Calculated properties

crystal & case & functional & remark & result \\
\hline
vitreous CaMgSi₂O₆ & one N2 molecule, guest stationary in the most stable position of one cell, its centre 1.94 Å from the nearest atom of the empty glass, nearest guest–host pair N–Mg at 2.33 Å & r²SCAN+rVV10 & a learned potential made the glass; bonds of the glass change & harmonic wavenumber ν̃ of the highest-frequency guest mode in a rigid glass matrix 2470 cm^-1; rigid-host harmonic frequency ω of guest mode 2 (in descending order of frequency) 310 cm^-1; 3rd highest harmonic normal-mode frequency of the gas species with the glass network fixed 280 cm^-1; harmonic wavenumber ν̃ of the 4th highest guest mode in a rigid glass matrix 190 cm^-1; harmonic wavenumber ν̃ of the 5th highest guest mode in a rigid glass matrix 160 cm^-1; harmonic wavenumber ν̃ of the 6th highest guest mode in a rigid glass matrix 110 cm^-1 \\
amorphous SiO2 of ordinary density, built by bond switching & one Cl2 molecule, at one cell's bottleneck, in a ring of 8 Si and 8 O atoms, centred 2.34 Å from the nearest atom of the undisturbed glass, closest contact Cl to O 2.75 Å, at the transition state & r²SCAN+rVV10 & the glass is a bond-switching model & harmonic wavenumber ν̃ of the highest-frequency guest mode in a rigid glass matrix 560 cm^-1; rigid-host harmonic frequency ω of guest mode 2 (in descending order of frequency) 220 cm^-1; 3rd highest harmonic normal-mode frequency of the gas species with the glass network fixed 170 cm^-1; harmonic wavenumber ν̃ of the 4th highest guest mode in a rigid glass matrix 140 cm^-1; harmonic wavenumber ν̃ of the 5th highest guest mode in a rigid glass matrix 70 cm^-1 \\
silicon (amorphous, hydrogenated, 10 at.% H, cell formula H₁₂Si₁₀₈) & one Xe atom, at one cell's bottleneck, in a ring of 12 Si atoms, centred 2.44 Å from the nearest atom of the undisturbed glass, closest contact Xe to Si 2.78 Å, at the transition state & r²SCAN+rVV10 & a learned potential made the glass; one of the path's saddles is unconfirmed, so the barrier may be too low; a lower path may be missing & harmonic wavenumber ν̃ of the highest-frequency guest mode in a rigid glass matrix 180 cm^-1; rigid-host harmonic frequency ω of guest mode 2 (in descending order of frequency) 150 cm^-1 \\
a-SiO₂ with OH:Si = 1:6 (Si₃₆O₇₅H₆ cell) & one NH3 molecule, at one cell's bottleneck, in a ring of 11 Si and 11 O atoms, centred 2.21 Å from the nearest atom of the undisturbed glass, closest contact H to O 2.02 Å, at the transition state & r²SCAN+rVV10 & the glass is a bond-switching model; a lower path may be missing & harmonic wavenumber ν̃ of the highest-frequency guest mode in a rigid glass matrix 3600 cm^-1; rigid-host harmonic frequency ω of guest mode 2 (in descending order of frequency) 3570 cm^-1; 3rd highest harmonic normal-mode frequency of the gas species with the glass network fixed 3480 cm^-1; harmonic wavenumber ν̃ of the 4th highest guest mode in a rigid glass matrix 1690 cm^-1; harmonic wavenumber ν̃ of the 5th highest guest mode in a rigid glass matrix 1650 cm^-1; harmonic wavenumber ν̃ of the 6th highest guest mode in a rigid glass matrix 1170 cm^-1 \\